First-principles data

Calculations on CmI3 (R-3) with r2SCAN+rVV10 shifted to the HSE06 gap yield a n_⊥c (λ = 589 nm) of 2.13 and a c-axis refractive index at 589 nm of 2.09. With r2SCAN+rVV10 shifted to the HSE06 gap, we obtain for C10H16Cl4CuN2 (P1) an index of refraction at 589 nm along a principal axis tilted 43° from a of 1.71, a n(589 nm) at 41° from the b axis of 1.71 and a refractive index n for 589 nm light polarised at 20° to the c axis of 1.73. Calculations on C38H28N2O8 (P-1) with r2SCAN+rVV10 shifted to the HSE06 gap yield a RI at 589 nm (close to the ab-plane normal) of 1.72, an index of refraction at 589 nm along a principal axis tilted 13° from a of 1.86 and a n(589 nm) at 5° from the b axis of 1.95. Calculations on CaFeF5 (P21/c) with r2SCAN+U shifted to the HSE06 gap yield a c-axis refractive index at 589 nm of 1.48, a refractive index n at 589 nm for polarisation normal to (100) of 1.50 and a b-axis refractive index at 589 nm of 1.50. With r2SCAN+U shifted to the HSE06 gap, we obtain for Li5Mn3Fe2O10 (P-1) an index of refraction at 589 nm along a principal axis tilted 24° from a of 2.23, a RI at 589 nm (close to the ab-plane normal) of 2.26 and a n(589 nm) at 34° from the b axis of 2.44. With r2SCAN shifted to the HSE06 gap, we obtain for silver aluminum sulfide (Pna21) a refractive index for 589 nm light polarised parallel to the a-axis of 2.32, a b-axis refractive index at 589 nm of 2.36 and a c-axis refractive index at 589 nm of 2.37. In experiments on AgAlS2 (chalcopyrite, I-42d), the refractive index is 2.3. With r2SCAN+rVV10 shifted to the HSE06 gap, we obtain for AlCl5 (Cm) an index of refraction at 589 nm along a principal axis tilted 8° from a of 1.61, a b-axis refractive index at 589 nm of 1.65 and a RI at 589 nm (close to the ab-plane normal) of 1.87. Calculations on LiCaP3O9 (P-1) with r2SCAN shifted to the HSE06 gap yield an index of refraction at 589 nm along a principal axis tilted 28° from a of 1.59, a refractive index n for 589 nm light polarised at 40° to the c axis of 1.61 and a n(589 nm) at 42° from the b axis of 1.62.